According to ωB97M-V//r2SCAN+rVV10, Ti(OMe)4 adsorbed on α-quartz SiO2(0001) with 9.7 geminal silanols per nm² (molecular adsorption, coverage 0.70 nm⁻²) (remark: the same calculation in r2SCAN+rVV10 missed its lab check; counts from the monomer, though the vapour can be largely dimers) has an adsorbate binding energy Eb (more negative = stronger binding) of -0.99 eV.
According to r2SCAN + Boltzmann transport with a constant mean free path, Na1 Sb1 Zn1 in No. 129 (at the r2SCAN equilibrium geometry) (remark: this method missed its lab check; it has a gap, or nearly one, in some functional, so may be no metal; so anisotropic that a polycrystal's value can lie far from the mean) has a 295 K Hall concentration (unsigned, from the mean Hall coefficient) of 0.0317 ×10²² cm⁻³ and a Hall mobility per nanometre of carrier mean free path (T = 295 K) of 13.4 cm² V⁻¹ s⁻¹.